formula & symmetry & system & method & avg. NN distance r$_{NN}$ [Å] & slab thickness d between the centres of the outermost atoms [Å] & min. internuclear distance [Å] \\
\hline
yttrium orthoscandate(11$\bar{2}$0) surface & R3c, rhombohedral & 11.1 Å thick layer & GGA-PBEsol & 2.080 & 9.855 & 1.993 \\